Computed values

H-terminated Si(100)-(2×1), one H per dimer atom, etch step (*Si)2Si(OH)2 + H2O(g) + NH3(g) → (*Si)Si(OH)3 + *SiH + NH3(g) (H2O breaking the Si-Si back bond, with NH3 as the proton's relay; once the site has reacted with 1 H2O), 1.18 nm² cell; r2SCAN+rVV10 (remark: this method missed its lab check on barriers; a higher saddle may lie on the way; the saddle covers only part of the step); barrier height measured from the adsorbed state: 0.89 eV; transition state energy with respect to the separated reactants: -0.16 eV; reverse barrier from the adsorbed products: 1.22 eV